DFT results

| Crystal | Space group | System | Theory | Result |
|---|---|---|---|---|
| B1 Ca3 Ir2 | C2/c, No. 15 | neutral Ca vacancy (V_Ca) (3-fold site), 24-atom host supercell, chemical potentials taken from the elemental phases | r2SCAN | formation enthalpy 2.11 eV |
| Hf1 N8 Zr7 | P-6m2, No. 187 | - | WC | DOS within ~0.4 eV of EF 0.275 states/eV per atom |
| TaNb2As | I-4 | (100) surface, 10.3 Å film | HSE06 | DOS within ~0.2 eV of EF 0.519 states/eV per atom |
| As1 Ba1 O5 Sc1 | C2/c, No. 15 | neutral interstitial Ba (Ba_i), 32 atoms/cell | HSE06 | computed largest energy gap near the Fermi level 3.939 eV; computed highest occupied to lowest unoccupied eigenvalue gap 3.939 eV |